Compound; Space group; System; Theory; Remark; Result
Ca₂MnBr₆; R-3, rhombohedral; -; DFT-HSE06; -; maximum atom-resolved spin moment 4.569 μB
Cd₃Hg₂S₅; Imm2, orthorhombic; -; BEEF-vdW; without LO-TO splitting; ω_max(Γ) 266 1/cm
VSn₂; Fddd, orthorhombic; -; HSEsol; -; DOS within ~0.4 eV of EF 0.474 states/eV per atom
Nb₄Mn₄Ni₄GaSi₃; P-43m, cubic; -; DFT-HSE06; doubtful; formation energy 0.0 eV/atom
Ca₅Cd₂; C2/c, monoclinic; -; optPBE-vdW; doubtful: it includes the strain energy of another functional's geometry; formation energy -0.2 eV/atom
Ag₂Zn₂AlGaSe₆; P1, triclinic; -; DFT-HSE06; -; "theoretical direct gap Eg,dir 1.353 eV; direction-averaged hole mass mh (harmonic mean) 0.837 m_e"
CaZnO2; Pmmn; +2.4% biaxial strain in the (001) plane; mBJ; -; conduction-band effective mass 0.42 m_e
BaAuSn₃; I4mm, tetragonal; -; DFT-HSE06; -; DOS within ~0.2 eV of EF 0.200 states/eV per atom
ZrAuAl; Imma; -; EAM (force field); without LO-TO splitting; ω_max(Γ) 345 1/cm
cubic perovskite SrTaO₃; -; -; MACE-MPA-0 (machine-learned potential); -; volume 13 Å³ per atom
C₆H₇NO₃; P2₁/m, monoclinic; -; DFT-r2SCAN; doubtful; direction-averaged hole mass mh (harmonic mean) 2.948 m_e
Hf₄Pt₄BiSb₃; Fmm2, orthorhombic; -; r2SCAN+rVV10; doubtful: it includes the strain energy of another functional's geometry; formation energy -0.7 eV/atom
KRb2Ag3O6; C2/m; C2/m order with 33% unlike pairs; DFT-HSE06; -; volume 17 Å³ per atom
CaNiSn; P4/nmm; -; PBEsol+DMFT; -; "maximum dynamically screened moment of a d shell in the paramagnetic state 0.092 μB; instantaneous d-shell moment (maximum over sites) 0.944 μB; QP mass enhancement 1.206"
Ti₃Cr₂C₂N₃; I4mm, tetragonal; at 12 gigapascals; DFT-HSE06; -; maximum atom-resolved spin moment 2.648 μB
MnI3; P63/mcm; -; SCAN; -; total magnetic moment per atom 1.0 μB/atom
Y2FeAu; P4/mmm; +0.75% biaxial strain in the (001) plane; DFT-HSE06; -; "DOS within ~0.2 eV of EF 0.434 states/eV per atom; spin polarization near EF 23.12 %"
HfRh₄Zn₂Si; P4/mmm, tetragonal; -; DFT-PBEsol; -; volume 14 Å³ per atom
ZrS; P4/nmm; +3% biaxial strain in the (110) plane, other dimensions held; DFT-r2SCAN; -; "DOS within ~0.2 eV of EF 0.677 states/eV per atom; Fermi velocity averaged over the Fermi surface 4.555 10⁵ m/s; E_strain 26.73 meV atom⁻¹; mean in-plane stress (negative in compression) 7.177 GPa"
MnWSe₄; P2/c, monoclinic; -; DFT-PBEsol; -; "D_calc 8.353 g cm⁻³; mean NN distance 2.396 Å; unit cell dimension a 5.421 Å; lattice parameter b 6.919 Å; lattice parameter c 5.880 Å; conventional unit cell angle β 90.76 degrees"
CeMn₃B₂; P6/mmm, hexagonal; -; DFT-PBEsol; -; "DOS within ~0.2 eV of EF 1.053 states/eV per atom; spin polarization near EF -58.35 %; maximum atom-resolved spin moment 1.446 μB"
MgAu₂SiS₄; I-42m, tetragonal; -; DFT-PBEsol; -; volume 21 Å³ per atom
FeAlSn; I4mm, tetragonal; -; DFT-PBEsol; -; lowest Γ-point phonon frequency excluding acoustic modes (imaginary reported as negative) 160.7 1/cm
In₄AsSb₃; I-42m, tetragonal; -; SOGGA; -; "Voigt–Reuss–Hill shear modulus 21.71 GPa; VRH Young's modulus 56.47 GPa; elastic tensor component C11 66.29 GPa; elastic tensor component C12 37.64 GPa; elastic tensor component C13 37.77 GPa; elastic tensor component C33 66.08 GPa"
CsCaSbCl₆; P312, trigonal; -0.5% (0001) biaxial strain; DFT-r2SCAN; -; "optical transition energy (median) 7.927 eV; E_strain 0.160 meV atom⁻¹; mean in-plane stress (negative in compression) -0.124 GPa"
orthorhombic CsPbBr₃; Pnma, orthorhombic; -2% [001] uniaxial strain; MACE-MPA-0 (machine-learned potential); -; "E_strain 0.717 meV atom⁻¹; uniaxial stress (+ tensile, − compressive) -0.274 GPa"
Mn₅Co; Pmmm, orthorhombic; -; DFT-PBEsol; -; "D_calc 8.967 g cm⁻³; mean NN distance 2.282 Å; unit cell dimension a 2.415 Å; lattice parameter b 3.839 Å; lattice parameter c 6.664 Å; average of the 8 shortest interatomic distances from the Mn site 2.406 Å"
Co₅Ni₃Fe₂; Amm2, orthorhombic; constrained to the Co₅Ni₃Pt₂ lattice; DFT-r2SCAN; -; total magnetic moment per atom 1.7 μB/atom
AlBNP; C2/m; at 15 GPa; DFT-HSE06; -; conduction-band effective mass 0.46 m_e
Pt3AuSn8; R-3; at 1.5 GPa; CHGNet 0.3.0 (machine-learned potential); -; volume 23 Å³ per atom
Nb2CrN3; I4/mmm; -; LAK; -; "DOS within ~0.2 eV of EF 0.388 states/eV per atom; spin polarization near EF 19.50 %; maximum atom-resolved spin moment 2.887 μB"
C₇H₅Br₂NO₂; P-1, triclinic; ε = +3% along [001], all other strain components zero; MN12-SX; -; theoretical direct gap Eg,dir 3.834 eV